Calculations on the V_O + 2F defect close to the orthorhombic Hf0.5Zr0.5O2(100)/amorphous Al2O3 interface (depth in a-Al2O3 = 0.0 Å, relative to interface 1) with r2SCAN (remark: one site in one model; not checked against measurements) yield a binding energy (positive if bound) relative to 2 separate atoms of interstitial F 6.0 Å into the orthorhombic Hf0.5Zr0.5O2 (Fermi level at the CBM of orthorhombic Hf0.5Zr0.5O2) of 2.39 eV.
With r2SCAN, we obtain for an In atom (neighbours O at 2.13, 2.14, 2.15 and 2.21 Å; nearest metal Zn at 3.13 Å; 2.16 Å from the defect) with the most spin in its sphere at an O vacancy with one H 3.1 Å away (charge 0; as H on metal; the missing O was bonded to 2 In and 2 Ga; the metals nearest to the vacant site are Zn at 2.2 Å, In at 2.2 Å, In at 2.3 Å, In at 2.5 Å and Ga at 3.6 Å) in amorphous In-Ga-Zn oxide (In:Ga:Zn = 3:2:1) (remark: a learned potential made the glass; it may ionize in a larger cell; this form is never the stable one in HSE06) a Ns↑ − Ns↓ in the atom's PAW sphere of 0.104 electrons, a p-orbital spin population in the atom's PAW sphere of 0.052 electrons and a d spin density integrated over the atom's PAW sphere of 0.005 electrons.
Calculations on the etch step (*O)3SiF + HF(g) + NH3(g) → (*O)2SiF2 + *OH + NH3(g) (HF breaking the Si-O back bond, with NH3 as the proton's relay) on hydroxylated α-cristobalite SiO2(101) surface with a single-silanol density of 4.9 OH/nm² (1.63 nm² supercell) with ωB97M-V//r2SCAN+rVV10 with a CCSD(T) cluster correction (remark: r2SCAN+rVV10 missed its lab check on barriers; a better way to the gas may need less) yield a max_(i<j) (Ej − Ei) along the reaction path, including desorption of 1.53 eV.
Calculations on the band of the antisymmetric Al-N stretch of NH bonded to three Al (one mode per cell) at the reacting site before the step O-H* + HfCl4 → O-HfCl3* + HCl on AlN(10-10) with OH and H coadsorbed one per site on all first-layer Al and N atoms respectively (0.9 nm² surface cell) with PBEsol (remark: less sure, as it couples to atoms that were held) yield a harm. freq. of 645 cm-1.
Calculations on a defect pair of substitutional Zr on the Al site and substitutional Ca on the Al site in α-Al2O3 (#167) (charge -1, spin 1/2, about C3 symmetry, nucleus: Ca with 6 O at 2.09 to 2.29 Å, part of the defect, 2.84 Å from the atom with the most spin) with HSE06 (remark: the isotropic part lacks core polarization) yield a principal ⁴³Ca hyperfine coupling smallest in magnitude of -2.02 MHz, a ⁴³Ca principal hyperfine constant A2 (middle in magnitude) of -2.02 MHz and a principal ⁴³Ca hyperfine coupling largest in magnitude of -4.08 MHz.
With r2SCAN+rVV10//rev-vdW-DF2, we obtain for the reaction CH2* → CH* + H* on Al-terminated Ni2Al3(10-11) (remark: the same calculation in rev-vdW-DF2 missed its lab check) a transition-state energy relative to the adsorbed reactant of 1.17 eV.
Calculations on the band of the Si-H stretch of SiH3 bonded to Si (the lower in wavenumber of 2 such; 2 modes per cell) at the reacting site after the step SiH3CH3(g) → SiH3* + CH3* (at two bonded surface atoms (bare Si and bare Si)) on Si(110) covered with hydrogen except at the reacting site (1.3 nm² surface cell) with PBEsol (remark: not checked against measurements; the product may have lower forms) yield an IR intensity per cell with the field normal to the surface of 23 km/mol.
With r2SCAN, we obtain for a Zn atom (bonded to 4 O; 3.97 Å from the defect) at interstitial H (charge +1; as a hydroxyl; nearest metals Ga at 2.4 Å, Zn at 2.6 Å, Ga at 3.2 Å, Zn at 3.4 Å and Zn at 3.6 Å) in non-crystalline Ga-Zn oxide of metal composition Ga:Zn = 1:1 (remark: not checked against measurements; a learned potential made the glass; includes a lasting rearrangement of the glass; without the cell's charged background, about 0.2 eV higher per unit of positive charge; with the core hole its sign may differ) an initial-state ΔBE(Zn 1s) vs. the Zn mean in the defect-free film of -0.43 eV and a ΔEB(Zn 1s, initial state) with respect to the same site in the defect-free cell of -0.24 eV.
With RPBE, we obtain for Ga substituting for Ag at the Σ9 (221)[1-10] symmetric tilt grain boundary in fcc Ag (one Ga atom per 0.51 nm² of boundary, pulled along its normal at 0 K with the lateral lattice held, 80-site bicrystal 5.8 Å across at its narrowest with boundaries 14 Å apart, strain counted from the clean bicrystal's length, tension positive) a normal component of stress at 12% extension of 4.9 GPa and a normal component of stress at 15% extension of 5.1 GPa.
With PW6B95-D3(BJ)//ωB97X-D3(BJ), we obtain for the gas-phase silylation W(CH3)6 + Si2H6 → W(SiH3)(CH3)5 + SiH3CH3 (remark: not checked against measurements) a 298 K reaction enthalpy of -59.9 kJ mol⁻¹.
With HSE06 on r2SCAN geometries, we obtain for an extra Mo atom in hydrogenated amorphous silicon carbonitride (SiCN:H) with 21% H (charge 0, mean over cells' lowest sites) (remark: not checked against measurements; the glass is a bond-switching model; the guest binds to a flaw of the glass in some cells; the glass settled further in some cells) a solution energy referenced to the isolated Mo atom of -4.91 eV.
With HSE06, we obtain for Ga on Hf's site next to La on Zr's site in HfZrO4 (Pc) (polar orthorhombic phase, Hf and Zr in alternate (001) planes, charge -1, spin 1/2, about C1 symmetry, nucleus: Zr with 7 O at 2.05 to 2.30 Å, 2.15 Å from the atom with the most spin) (remark: this charge is never the stable one; the isotropic part lacks core polarization) a ⁹¹Zr anisotropic hyperfine coupling constant b (A∥ = a + 2b) of -0.44 MHz.